At the r²SCAN level, hemusite (Cu6SnMoS8) shows a net magnetic moment μ of 0.0 μ_B/atom. At the r²SCAN+rVV10 level, TiTe4 (P4/mcc) shows a net magnetic moment μ of 0.0 μ_B/atom. According to r²SCAN, Lu3Sb2S (P-3m1, no. 164) has a net magnetic moment μ of 0.0 μ_B/atom. At the r²SCAN level, Cu2MgGeSe4 (I-4, no. 82) shows a net magnetic moment μ of 0.0 μ_B/atom. At the r²SCAN+rVV10 level, gray As (R-3m, no. 166) shows a net magnetic moment μ of 0.0 μ_B/atom. At the HSE06 level, tetragonal WO3 (P4/nmm, no. 129) shows a net magnetic moment μ of 0.0 μ_B/atom. According to r²SCAN+rVV10, SmAl3Br12 (P3121, no. 152) (remark: 4f moments left out) has a net magnetic moment μ of 0.0 μ_B/atom. According to r²SCAN, Pr6Ni2N (C2/m, no. 12) (remark: 4f moments left out; the magnetic order is undecided) has a net magnetic moment μ of 0.1 μ_B/atom.